Computed values

Crystal	Case	Theory	Remark	Result
amorphous Si3N4 with surface densities of 4.3 NH2 and 4.3 NH per nm²	reaction N-H* + Si(NCO)4 → N-Si(NCO)3* + HNCO, 1.16 nm² cell	rev-vdW-DF2//r²SCAN+rVV10	not checked against measurements; its edge-sharing tetrahedra may be unusually reactive; one patch of a glass that a learned potential made; the slab has a lower form	reaction energy before product desorption, relative to the separated reactants -1.23 eV; overall reaction energy, separated reactants to separated products -0.73 eV; desorption energy of the gaseous by-product 0.50 eV
bare cubic TaN(100), distorted	reaction Ru(dmbd)(CO)3 → RuC9H10O3* (in which its C bonds to the surface's N; Ru(dmbd)(CO)3 = tricarbonyl(2,3-dimethylbutadiene)ruthenium), 1.54 nm² cell	r²SCAN+rVV10	not checked against measurements; a structure isn't fully relaxed; the ideal slab's distortion is peculiar to this cell	reaction energy before product desorption, relative to the separated reactants -2.93 eV
a-HfO2 slab with 6.7 surface OH per nm²	reaction O-H* + Hf(NMe2)4 → O-Hf(NMe2)3* + HNMe2 (Hf(NMe2)4 = tetrakis(dimethylamido)hafnium) at a full inhibitor layer of p-toluidine (bound by toluidine + OH* → C7H8N* + H2O; 4.2 per nm²), less one molecule per cell,, 1.19 nm² cell	HSE06-D3(BJ)//r²SCAN+rVV10	not checked against measurements; one patch of a glass that a learned potential made	overall reaction energy, separated reactants to separated products -0.03 eV
bare Ru(0001)	reaction HfCl4 → HfCl4* (between the inhibitors) at a full inhibitor layer of butyltrihydroxysilane (bound by Si(nBu)(OH)3 → SiC4H11O3* + ½ H2; 5.1 per nm²), less one molecule per cell,, 1.57 nm² cell	r²SCAN+rVV10	not checked against measurements; the reference layer relaxed to a lower form	reaction energy before product desorption, relative to the separated reactants -1.93 eV
Si0.5Ge0.5(100) with Si–Ge dimers each carrying OH on the Si and H on the Ge, the OH alternating sides along the row	reaction Ge-H* + MoO2Cl2 → Ge-MoO2Cl* + HCl, 1.22 nm² cell	HSE06-D3(BJ)//r²SCAN+rVV10	not checked against measurements; one random arrangement of the alloy	overall reaction energy, separated reactants to separated products (annealed surface) -0.25 eV
bare W(110)	reaction MoCl5 → MoCl4* + Cl* at a full inhibitor layer of octylphosphonic acid (bound by OctPO3H2 → PC8H18O3* + ½ H2; 5.4 per nm²), 1.48 nm² cell	optB88-vdW//r²SCAN+rVV10	not checked against measurements; includes a rearrangement of the surface; the inhibitors move aside, over an unknown barrier	reaction energy before product desorption, relative to the separated reactants -1.45 eV
clean (110) facet of Cu	reaction C4H9S* → C4H8 + SH* at a full inhibitor layer of butanethiol (bound by BuSH → C4H9S* + ½ H2; 5.6 per nm²), 1.08 nm² cell	rev-vdW-DF2//r²SCAN+rVV10	r2SCAN+rVV10 missed its lab check on layers' densities and losses; a surface atom is also pulled from its site; other bonds change too	energy change of reaction, with the products still adsorbed 0.99 eV; reaction energy to the separated products 1.47 eV; desorption energy of the gaseous by-product 0.48 eV
TiN (100), bare	reaction InMe3 → InMe2* + Me* (InMe3 = trimethylindium) at a full inhibitor layer of aniline (bound by aniline → C6H6N* + ½ H2; 4.5 per nm²), 1.78 nm² cell	r²SCAN+rVV10	not checked against measurements	reaction energy before product desorption, relative to the separated reactants 1.51 eV
hydroxylated α-cristobalite SiO2(101) (4.9 single silanols/nm²)	reaction O-H* + Mo(PhEt)2 → O-Mo(PhEt)(PhEt·H)* (Mo(PhEt)2 = bis(ethylbenzene)molybdenum), 1.63 nm² cell	HSE06-D3(BJ)//r²SCAN+rVV10	not checked against measurements	reaction energy before product desorption, relative to the separated reactants -0.53 eV
a-MoO3:OH (4.1 nm⁻², Mo native-oxide model) after MoO2Br2 chemisorption, O-H* + MoO2Br2 → O-MoO2Br* + HBr	reaction MoO2Br* + H2 → MoHOBr(OH)*, 1.46 nm² cell	HSE06-D3(BJ)//r²SCAN+rVV10	not checked against measurements; one patch of a glass that a learned potential made; the precursor's own reaction is doubtful; the reference surface relaxed to a lower form	reaction energy before product desorption, relative to the separated reactants 0.15 eV
Si(100)-(2×1), with one Cl on each dimer atom	reaction Hf(NEtMe)4 → Hf(NEtMe)3* + NEtMe* (opening one of the surface's Si-Si bonds; Hf(NEtMe)4 = tetrakis(ethylmethylamido)hafnium), 1.18 nm² cell	optB88-vdW//r²SCAN+rVV10	not checked against measurements	reaction energy before product desorption, relative to the separated reactants 1.02 eV
native oxide of Co metal (wurtzite CoO(0001) model, 5.7 bridging OH groups per nm²)	reaction O-[C3H9Si]* + Hf(NMe2)4 → O-Hf(NMe2)3* + [C3H9Si]NMe2 (Hf(NMe2)4 = tetrakis(dimethylamido)hafnium) at a full inhibitor layer of (dimethylamino)trimethylsilane (bound by SiMe3(NMe2) + H* → SiC3H9* + C2H7N; 2.8 per nm²), 1.40 nm² cell	optB88-vdW//r²SCAN+rVV10	not checked against measurements; other bonds change too; this method nearly closes the oxide's gap	overall reaction energy, separated reactants to separated products 0.15 eV
W native oxide, modeled as a-WO3 with 4.1 OH/nm²	reaction Mo(cht)(CO)3 → Mo(cht)(CO)2* + CO (Mo(cht)(CO)3 = tricarbonyl(cycloheptatriene)molybdenum), 1.46 nm² cell	optB88-vdW//r²SCAN+rVV10	not checked against measurements; one patch of a glass that a learned potential made; the path was followed in a higher electronic state	reaction energy before product desorption, relative to the separated reactants 0.39 eV
bare Mo(110)	reaction MoO2Cl2 → MoO2Cl2* (between the inhibitors) at a full inhibitor layer of 1-octanethiol (bound by OctSH → C8H17S* + ½ H2; 5.9 per nm²), less one molecule per cell,, 1.54 nm² cell	rev-vdW-DF2//r²SCAN+rVV10	not checked against measurements; the reference layer relaxed to a lower form	reaction energy before product desorption, relative to the separated reactants -2.76 eV